DFT results

Sc$_2$Y$_2$O (P4/mmm), at 8 GPa by PBEsol+SOC => N(E) within ~0.2 eV of E$_F$ 0.977 states/eV per atom
Ga$_2$In (I4/mmm), +2% (001) biaxial strain by LDA (VWN) => N(E) within ~0.2 eV of E$_F$ 0.423 states/eV per atom, average Fermi velocity 13.03 10⁵ m/s
InCuPdTi (F-43m) by HSE06 hybrid DFT => N(E) within ~0.2 eV of E$_F$ 0.330 states/eV per atom, average Fermi velocity 4.525 10⁵ m/s
Ge$_2$Te$_3$ (P-31m), +0.5% strain applied along the [0001] axis by rev-vdW-DF2 => N(E) within ~0.2 eV of E$_F$ 0.441 states/eV per atom, strain energy 0.046 meV atom⁻¹, applied uniaxial stress (σ > 0 for tension) 0.140 GPa